Computed values

## LuSeH (P$\bar{6}$m2, hexagonal)
r²SCAN results
cell volume per atom: 15.5 Å3/atom

## NaAgHgGeSSe3 (P1), +1% biaxial strain in the (010) plane
GGA-PBEsol results
cell volume per atom: 26.0 Å3/atom

## Sr$_2$SBr$_2$ (R$\bar{3}$m, rhombohedral)
HSE06+D3 results
cell volume per atom: 33.1 Å3/atom

## SnHg2ZnTe4 (R3m)
r²SCAN results
cell volume per atom: 36.0 Å3/atom